Calculations on a Zn atom (neighbours O at 1.90, 1.98, 1.99 and 2.09 Å; nearest metal Zn at 2.66 Å; 2.4 Å from the defect) at interstitial H (charge 0; as H on metal; nearest metals Zn at 1.7 Å, Zn at 1.8 Å, Zn at 2.4 Å, Zn at 2.7 Å and Zn at 3.4 Å) in amorphous Ga-Zn oxide (Ga:Zn = 1:5) with r2SCAN (remark: a learned potential made the glass; the structure isn't a minimum in HSE06; the isotropic part lacks core polarization; this form is never the stable one in HSE06) yield a Fermi contact term a$_{iso}$ for ⁶⁷Zn of -13.7 MHz, a zinc-67 principal hyperfine parameter A of smallest magnitude of -13.3 MHz, an intermediate-magnitude principal component of the zinc-67 hyperfine interaction of -13.8 MHz and a zinc-67 principal hyperfine parameter A of largest magnitude of -14.0 MHz.
Calculations on a Zn atom (neighbours O at 1.91, 1.98, 2.17 and 2.20 Å; nearest metal In at 2.79 Å; 2.19 Å from the defect) at an O vacancy (charge +1; the missing O was bonded to 1 In and 2 Zn; nearest metals Zn at 1.7 Å, Zn at 2.2 Å, In at 2.2 Å, Zn at 2.8 Å and In at 3.2 Å) in amorphous In-Ga-Zn-O (In:Ga:Zn = 1:1:2) with r2SCAN (remark: not checked against measurements; a learned potential made the glass; it may ionize in a larger cell; the isotropic part lacks core polarization; this form is never the stable one in HSE06) yield a Fermi contact term a$_{iso}$ for ⁶⁷Zn of 26.4 MHz, a zinc-67 principal hyperfine parameter A of smallest magnitude of 21.5 MHz, an intermediate-magnitude principal component of the zinc-67 hyperfine interaction of 25.8 MHz and a zinc-67 principal hyperfine parameter A of largest magnitude of 32.0 MHz.
Calculations on a Zn atom (neighbours O at 1.88, 1.90 and 1.95 Å; nearest metal Zn at 3.07 Å; 2.02 Å from the defect) at an O vacancy (charge +1; the missing O was bonded to 1 Ga and 2 Zn; nearest metals Ga at 1.6 Å, Zn at 2.0 Å, Zn at 2.4 Å, Ga at 2.7 Å and Ga at 2.7 Å) in melt-quenched amorphous InGaZnO$_4$ (quench rate 270 K/ps) with LAK on r2SCAN geometries (remark: not checked against measurements; a learned potential made the glass; the isotropic part lacks core polarization; this form is never the stable one in HSE06) yield a Fermi contact term a$_{iso}$ for ⁶⁷Zn of 0.2 MHz, a zinc-67 principal hyperfine parameter A of smallest magnitude of -3.0 MHz, an intermediate-magnitude principal component of the zinc-67 hyperfine interaction of -4.9 MHz and a zinc-67 principal hyperfine parameter A of largest magnitude of 8.5 MHz.
Calculations on a Zn atom (neighbours O at 1.91, 1.95 and 2.00 Å; nearest metal Zn at 2.77 Å; 1.84 Å from the defect) at an O vacancy (charge +1; the missing O was bonded to 4 Zn; nearest metals Zn at 1.8 Å, Zn at 2.0 Å, Zn at 2.1 Å, Ga at 2.9 Å and Zn at 3.0 Å) in amorphous Ga-Zn oxide (Ga:Zn = 1:2) with HSE06 on r2SCAN geometries (remark: not checked against measurements; a learned potential made the glass; the isotropic part lacks core polarization; this form is never the stable one in HSE06) yield a Fermi contact term a$_{iso}$ for ⁶⁷Zn of 143 MHz, a zinc-67 principal hyperfine parameter A of smallest magnitude of 133 MHz, an intermediate-magnitude principal component of the zinc-67 hyperfine interaction of 136 MHz and a zinc-67 principal hyperfine parameter A of largest magnitude of 160 MHz.
Calculations on a Zn atom (neighbours O at 1.86, 1.91, 2.05 and 2.06 Å; nearest metal Zn at 2.71 Å; 4.7 Å from the defect) at an O vacancy (charge +1; the missing O was bonded to 4 Zn; nearest metals Zn at 1.7 Å, Zn at 2.0 Å, Zn at 2.4 Å, Zn at 2.5 Å and Zn at 3.4 Å) in amorphous In-Zn oxide (In:Zn = 1:3) with r2SCAN (remark: not checked against measurements; a learned potential made the glass; the isotropic part lacks core polarization; this form is never the stable one in HSE06) yield a Fermi contact term a$_{iso}$ for ⁶⁷Zn of 19.6 MHz, a zinc-67 principal hyperfine parameter A of smallest magnitude of 18.5 MHz, an intermediate-magnitude principal component of the zinc-67 hyperfine interaction of 18.8 MHz and a zinc-67 principal hyperfine parameter A of largest magnitude of 21.6 MHz.
With HSE06 on r2SCAN geometries, we obtain for a Zn atom (neighbours O at 1.95, 1.97, 2.03 and 2.12 Å; H at 2.11 Å; nearest metal Zn at 2.91 Å; 2.11 Å from the defect) at interstitial H (charge 0; as H on metal; nearest metals Zn at 1.8 Å, Zn at 1.8 Å, Zn at 2.1 Å, Zn at 2.4 Å and Ga at 3.0 Å) in amorphous In-Ga-Zn-O (In:Ga:Zn = 1:3:6) (remark: a learned potential made the glass; the structure isn't a minimum in HSE06; the isotropic part lacks core polarization; this form is never the stable one in HSE06) a Fermi contact term a$_{iso}$ for ⁶⁷Zn of -14.0 MHz, a zinc-67 principal hyperfine parameter A of smallest magnitude of -11.2 MHz, an intermediate-magnitude principal component of the zinc-67 hyperfine interaction of -14.5 MHz and a zinc-67 principal hyperfine parameter A of largest magnitude of -16.5 MHz.
With LAK on r2SCAN geometries, we obtain for a Zn atom (neighbours O at 1.97, 2.02, 2.03, 2.22 and 2.35 Å; H at 1.88 Å; nearest metal Zn at 2.99 Å; 1.88 Å from the defect) at interstitial H (charge 0; as H on metal; nearest metals Zn at 1.8 Å, Zn at 1.9 Å, Zn at 2.9 Å, Zn at 2.9 Å and Ga at 3.2 Å) in amorphous In-Ga-Zn-O (In:Ga:Zn = 1:1:4) (remark: a learned potential made the glass; the isotropic part lacks core polarization; this form is never the stable one in HSE06) a Fermi contact term a$_{iso}$ for ⁶⁷Zn of -38.5 MHz, a zinc-67 principal hyperfine parameter A of smallest magnitude of -29.3 MHz, an intermediate-magnitude principal component of the zinc-67 hyperfine interaction of -37.3 MHz and a zinc-67 principal hyperfine parameter A of largest magnitude of -49.0 MHz.
With HSE06 on r2SCAN geometries, we obtain for a Zn atom (neighbours O at 1.88, 1.90, 2.05 and 2.23 Å; nearest metal Zn at 3.01 Å; 3.4 Å from the defect) at an O vacancy holding one H (charge 0; as H on metal; the missing O was bonded to 2 Ga and 1 Zn; nearest metals Zn at 1.8 Å, Ga at 1.9 Å, Zn at 2.5 Å, Ga at 2.8 Å and Ga at 3.3 Å) in amorphous Ga-Zn oxide (Ga:Zn = 1:1) (remark: not checked against measurements; a learned potential made the glass; the isotropic part lacks core polarization; this form is never the stable one in HSE06) a Fermi contact term a$_{iso}$ for ⁶⁷Zn of 9.8 MHz, a zinc-67 principal hyperfine parameter A of smallest magnitude of 9.2 MHz, an intermediate-magnitude principal component of the zinc-67 hyperfine interaction of 9.5 MHz and a zinc-67 principal hyperfine parameter A of largest magnitude of 10.8 MHz.